formula, case, theory, remark, maximum Al–H bond distance in the adsorbate [Å]
AlH2(N(CH3)2) adsorbed on Al-terminated D023-ZrAl3(110), -, rev-vdW-DF2, -, 1.84
AlH3(N(CH3)3) adsorbed on Al-terminated Al3Ti(110) precovered with 10.0 Cl per nm², supercell area of 1.4 nm², rev-vdW-DF2, the surface itself rearranges; an adsorbed state may be short-lived; it may split as it lands; the layer has a lower arrangement that the search missed; may include a further rebuilding of the surface, 1.82